DFT results

Compound & Space group & Case & Functional & Remark & Result \\
\hline
IrAl & Pm-3m & free-standing 1.17 nm diameter [100] nanowire, 24 atoms per repeat, as Al12Ir12, 300 K, current along the wire & PBEsol on rescaled r2SCAN geometries & not checked against measurements & ballistic conductance Gb 11.8 G₀; ballistic electrical conductance divided by cross-section area 0.854 ×10¹⁵ S/m²; Sharvin conductance per unit area relative to the bulk value 2.49; fraction of bulk conductivity at the same constant scattering time 2.49 \\
gas-phase dissociation Si(O)MeCl → SiMeCl + O & - & - & r2SCAN-D4//ωB97X-D3(BJ) & not checked against measurements & dissociation energy at 0 K 6.30 eV \\
the product complex of the gas-phase ligand exchange Ni(CH2CHCH2)Cp + Si2H6 → NiHCp + CH2CHCH2SiH2SiH3 & - & singlet & ωB97M-V//ωB97X-D3(BJ) & not checked against measurements & relative enthalpy at 298 K (vs. separated reactants) -47.8 kJ/mol \\
a shorted capacitor of polar (Pca21) ZrO2 (001) between Ti-ended TiN(111) electrodes & - & 8 cation planes thick, rock-salt TiN strained to fit the film, abrupt single-domain model, polarization counted from cubic fluorite & r2SCAN+rVV10 & not checked against measurements; a band edge is near the Fermi level in r2SCAN+rVV10, so carriers may spill into the film & bulk-normalized out-of-plane polarization at the film's midplane 85 % \\
gas-phase electron-impact dissociative ionization BBrI + e⁻ → I⁺ + BBr + 2e⁻ & - & - & r2SCAN-D4//ωB97X-D3(BJ) & not checked against measurements & 0 K thermochemical threshold energy 12.78 eV \\
a-InGaZnO (In:Ga:Zn = 3:1:2) & - & Ga atom (bonded to 4 O at 1.81 to 1.85 Å), quenched structure 4, no defects & r2SCAN with semicore states & such values missed their lab check; a learned potential made the glass & ⁷¹Ga quadrupole coupling constant (C_Q) 10.5 MHz \\
a-In-Ga-O (cation ratio In:Ga = 3:1) & - & Ga atom (bonded to 5 O; 3.52 Å from the defect) at an O vacancy holding one H (charge +1; as H on metal; the missing O was bonded to 3 In and 1 Ga; nearest metals In at 2.0 Å, In at 2.2 Å, In at 2.3 Å, Ga at 2.9 Å and In at 3.7 Å) & LAK on r2SCAN geometries & such values missed their lab check; a learned potential made the glass & ⁷¹Ga quadrupole coupling constant (C_Q) 16.7 MHz \\
hydroxylated α-Al2O3 (0001) facet with bridge-bonded OH at a surface concentration of 15.3/nm² & - & surface Al atom (bonded to 5 O; 1.4 Å below the adsorbate-free surface's top heavy atom) beside intact adsorbed TaCl5, adsorbed at a surface density of 0.73 × 10¹⁴ per cm² & r2SCAN ΔSCF on r2SCAN+rVV10 geometries & its lab check passed, but had no case like this; a bond of the surface opens & Al 2p3/2 binding energy shift relative to the substrate peak 0.44 eV; initial-state part of BE(Al 2p3/2) − BE(substrate Al 2p3/2) 0.30 eV; ΔBE_final(Al 2p3/2) vs. substrate peak 0.14 eV \\
dissociative electron attachment to gas-phase CrO2Br2 yielding O⁻ and CrOBr2 & - & - & ωB97M-V//ωB97X-D3(BJ) & not checked against measurements; unsure, as CCSD(T) disagrees; the double hybrid and the other functionals disagree & 0 K thermochemical threshold energy 1.95 eV \\
CHC* dissociation into CH* and C* on the Si-terminated Mo3Si(110) surface & - & - & harmonic transition-state theory on r2SCAN+rVV10//rev-vdW-DF2 & the same calculation in rev-vdW-DF2 missed its lab check on barriers & log10 kf(200 °C) in s⁻¹ -4.3; log10 kf(300 °C) in s⁻¹ -1.2; log10 kf(400 °C) in s⁻¹ 1.0; log10 of the reverse rate constant in s⁻¹ at 300 °C, per site at unit coverages 6.4 \\
gas-phase dissociative ionization e⁻ + FeCpCl(CO) → FeCp(CO)⁺ + Cl + 2 e⁻ & - & - & ωB97M-V//ωB97X-D3(BJ) & not checked against measurements; a ground state's spin is unsure & 0 K thermochemical threshold energy 10.39 eV \\
hydrogen transfer from adsorbed Ta(NH3)Cl3 to the N-terminated ε-TaN(10-11) surface to form adsorbed Ta(NH2)Cl3 & - & - & RPBE//rev-vdW-DF2 & this method puts whole depositions too far uphill & ΔrE for separately adsorbed species -1.15 eV \\
the reaction MoOCl4(g) + 11/4 SiH3CH3(g) → MoSi2(s) + 3/4 SiCl4(g) + CO(g) + 17/4 H2(g) + 7/4 CH4(g) + HCl(g) & - & - & RPBE//rev-vdW-DF2 & this method missed its lab check, putting depositions too far uphill & electronic energy change of the reaction, ΔE -0.95 eV; ΔG at 200 °C with each gas at 1 bar -3.84 eV; ΔG at 300 °C with each gas at 1 bar -4.37 eV; ΔG at 400 °C with each gas at 1 bar -4.91 eV \\
silicon nitride wet-etch step in which aqueous F⁻ with NH4⁺ breaks the Si-N bond of the model cluster Si(NH2)3-NH2 & - & associative reaction path, 1 M etchant as a preformed complex, 3 added explicit waters & PBE0-D3(BJ)/SMD//B3LYP-D4 & this method missed its lab check; the change with temperature is unreliable; ωB97M-V's Si-N barriers are far below those from measured etch rates & log10 of the per-bond transition state theory rate in s⁻¹ at 80 °C with 1 M preformed etchant complex 5.4 \\
a-InGaZnO (In:Ga:Zn = 1:1:4) & - & O atom (bonded to 1 Ga and 3 Zn; 3.97 Å from the defect) at an O vacancy holding one H (charge +1; as H on metal; the missing O was bonded to 4 Zn; nearest metals Zn at 1.9 Å, Zn at 2.1 Å, Zn at 2.4 Å, Zn at 2.8 Å and Zn at 2.9 Å) & r2SCAN meta-GGA & such values missed their lab check; a learned potential made the glass & ¹⁷O quadrupole coupling constant (C_Q) -1.32 MHz; asymmetry parameter η of the electric field gradient tensor 0.68 \\
interstitial B at the coincidence interface of B20 CoSi(001) with Ti-terminated TiN(111) & - & one solute atom per 1.15 nm², matched at 6:15 surface cells, rotated by 0°, TiN strained by 1.5% and -2.4% & RPBE & the same calculation in r2SCAN missed its lab check; an idealized interface, with no sites tried inside the TiN; the interface was relaxed in a higher electronic state; the conductor would break within itself first & Rice-Wang strengthening energy per solute atom (positive = strengthening, negative = embrittling), solute remaining on the CoSi surface 0.76 eV \\
Ge(100)-(2×1), with one H on each dimer atom & - & GeH4 adsorbed, 1.28 nm² cell & rev-vdW-DF2//r2SCAN+rVV10 & not checked against measurements & energy of molecular adsorption, with negative values meaning bound -0.19 eV \\
gas-phase ion-pair formation e⁻ + TaCl4(StBu) → TaCl3(StBu)⁺ + Cl⁻ + e⁻ & - & - & r2SCAN-D4//ωB97X-D3(BJ) & not checked against measurements & 0 K thermochemical threshold energy 6.56 eV \\
β-Si3N4(0001) with 6.0 F and 6.0 NH per nm² and adsorbed H2O & - & 0.67 intact molecules per nm² & r2SCAN+rVV10 & - & E_def(surface) 0.05 eV; ΔE_def of the adsorbate 0.01 eV; adsorbate-slab interaction energy, excluding deformation energies -0.50 eV; dispersion component of the adsorption energy from the nonlocal correlation functional -0.11 eV; ΔZPE of adsorption 0.07 eV; highest-frequency harmonic mode of the adsorbate 3885 cm^-1 \\
(101) face of alpha-cristobalite SiO2 carrying 4.9 hydroxyls per square nanometre as single silanols & - & Si atom (in C2H7O3Si; bonded to 3 O, and to O of the surface) of the adsorbed product of the step O-Si(nPr)(OMe)2* + H2O → O-Si(OH)(OMe)2* + C3H8 (earlier: Si(nPr)(OMe)3 binds at O-H and loses OMe as MeOH), adsorbed at a surface density of 0.61 × 10¹⁴ per cm² & r2SCAN ΔSCF on r2SCAN+rVV10 geometries & its lab check passed, but had no case like this; the product may have lower forms & Si 2p3/2 binding energy (referenced to the vacuum level of the adsorbate-free surface, calibrated to one measured line) 108.36 eV; Si 2p3/2 binding energy shift relative to the substrate peak -0.29 eV; initial-state part of BE(Si 2p3/2) − BE(substrate Si 2p3/2) -0.45 eV; ΔBE_final(Si 2p3/2) vs. substrate peak 0.16 eV \\
the gas-phase reaction WCl(NH2)5 → WCl(NH2)4 + NH2 & - & - & a collision-limit estimate on r2SCAN-D4//PBE0-D3(BJ) & not checked against measurements & upper-limit estimate of log10(k∞ / s⁻¹) at T = 200 °C -3.1; upper-limit estimate of log10(k∞ / s⁻¹) at T = 300 °C 0.8; upper-limit estimate of log10(k∞ / s⁻¹) at T = 400 °C 3.6 \\
Al substituting for Cu at the coincidence interface of Al-terminated θ-CuAl2(001) with two sheets of graphene & - & one antisite atom per 1.08 nm², matched at 3:20 surface cells, rotated by 15°, graphene strained by 3.5% and -0.4% & RPBE+D4 & the same calculation in r2SCAN missed its lab check; an idealized interface, with no sites tried inside the graphene & Rice–Wang change in the work of separation per antisite atom on the CuAl2 fracture surface (negative if embrittling) 0.03 eV \\
diffusion of the Ni self-interstitial in bulk CsCl-type NiAl & - & - & RPBE & not checked against measurements & migration barrier Em 0.18 eV \\
Si on B's site in free-standing monolayer h-BN & - & - & dielectric-dependent range-separated hybrid r2SCAN & such values missed their lab check & charge-state transition level (1+/0) referenced to the VBM 2.82 eV; defect level ε(+1/0) with respect to the vacuum level -5.03 eV; charge-state transition level (0/1-) referenced to the VBM 5.76 eV; defect level ε(0/-1) with respect to the vacuum level -2.09 eV \\